crystal; symmetry; system; method; remark; change in formation energy at a hydrostatic volume change of -1.5% [meV]; change in formation energy at a hydrostatic volume change of +1.5% [meV]; change in formation energy at -2% biaxial strain in the (110) plane [meV]; change in formation energy at +2% biaxial strain in the (110) plane [meV]; change in formation energy at -1% strain under uniaxial stress along [100] [meV]; change in formation energy at +1% strain under uniaxial stress along [100] [meV]
Mo; Im-3m; Zn on Mo's site; PBEsol; this method missed its lab check; -48; 41; -83; 48; -21; 8